Calculated properties

[rev-vdW-DF2] reaction Ru(chd)* → Ru* + chd* on Ru(0001) precovered with 1.9 C6H6 per nm², 1.59 nm² cell, chd: 1,3-cyclohexadiene (remark: this method missed its lab check on clean surfaces' barriers; the saddle is mainly another motion than the bond's breaking; the clean surface's cell may differ in width): energy of the transition state less that on the clean surface, both relative to the gas = 2.21 eV
[ωB97M-V//ωB97X-D3(BJ)] gas-phase dissociative ionization e⁻ + AlH(OSiMe3) → AlH + OSiMe3⁺ (rearranged) + 2 e⁻ (remark: not checked against measurements): thermochemical threshold energy at 0 K = 10.05 eV
[B2GP-PLYP-D3(BJ)//ωB97X-D3(BJ)] gas-phase dissociative ionization e⁻ + Ge(vinyl)3 → Ge(vinyl)2 + C2H3⁺ + 2 e⁻ (remark: not checked against measurements): thermochemical threshold energy at 0 K = 10.87 eV
[scalar-relativistic r²SCAN] an isolated pair of neutral C and Hg atoms, lowest electronic state found, spin-unrestricted: net number of unpaired spins (1.8 Å apart) = 2, net number of unpaired spins (2 Å apart) = 2
[PBE0-D3(BJ)//ωB97X-D3(BJ)] gas-phase dissociation SnH2(py) → SnH(py) + H, py: pyridine (remark: not checked against measurements): bond dissociation energy at 0 K = 2.56 eV
[ωB97M-V//PBE0-D3(BJ)] gas-phase reaction [Y(NMe2)3]2 → 2 Y(NMe2)3 (remark: not checked against measurements): dissociation enthalpy at 298 K = 249.5 kJ/mol, Gibbs energy of reaction at 298 K and 1 bar = 192 kJ/mol, Gibbs energy of reaction at 500 K and 1 bar = 151 kJ/mol, Gibbs energy of reaction at 700 K and 1 bar = 111 kJ/mol
[ωB97X-D3(BJ)] gaseous benzotriazole⁺, doublet, cation of: benzotriazole: lowest Hirshfeld spin population on one N atom that bears no H = 0.01, highest Hirshfeld spin population on one N atom that bears no H = 0.06
[ωB97M-V/C-PCM//B3LYP-D4 with no outer waters] reaction [SnF₂(OH)₂(H₂O)₂] + HF ⇌ [SnF₃(OH)(H₂O)₂] + H₂O in aqueous solution (remark: not checked against measurements, and ωB97M-V/SMD's mean absolute error on binding constants is 8.1 log units): log10 of the equilibrium constant at 25 °C = 5.4
[DFT-r2SCAN] InGaZnO₄ (amorphous), O atom (bonded to 2 In and 1 Ga; 3.70 Å from the defect) at interstitial H (charge -1; as H on metal; nearest metals Ga at 1.8 Å, In at 2.0 Å, Ga at 2.9 Å, In at 2.9 Å and In at 3.0 Å) (remark: not checked against measurements; a learned potential made the glass; usually not the lowest form at this charge; without the cell's charged background, about 0.2 eV higher per unit of positive charge; with the core hole its sign may differ): initial-state O 1s binding-energy shift (relative to its element's mean in the defect-free film) = -0.15 eV, initial-state O 1s binding-energy shift (relative to the same atom without the defect) = 0.03 eV
[r²SCAN+rVV10] coincidence interface of RuAl(110) with N-terminated TiN(111), lattices matched 13:21 by surface cells, in-plane rotation 11.3°, TiN lattice strained to fit by 1.7% and -1.2% (remark: not checked against measurements; an idealized interface): work of cleaving inside the RuAl, leaving its interfacial layer attached = 5.13 J/m²
[r²SCAN+rVV10] Ir_3 cluster on the clean α-Al₂O₃(0001) surface, lowest in energy among the heaped or upright isomers: shortest Ir-Ir distance within the cluster = 2.33 Å, shortest distance to a surface O atom = 2.07 Å, net Bader charge on the cluster = -0.32 e, net Hirshfeld spin moment on the cluster = 2.9 μB, adhesion energy against the free cluster frozen in this shape (positive if bound) = 4.65 eV
[r²SCAN+rVV10] single Ir adatom on Ir(111) at an N coverage of 0.25 ML (remark: this method missed its lab check on metal adatoms; the added element's arrangement is assumed): adsorption energy from the free atom (negative if bound) = -5.961 eV